Compound; Symmetry; Functional; Bulk modulus [GPa]; observed
Ta; Im-3m; revPBE; 196; bulk modulus = 200 GPa (bcc)
Sc5TiN6 (scandium titanium nitride); P-3m1, no. 164; PET-OMat-S (machine-learned potential); 202; -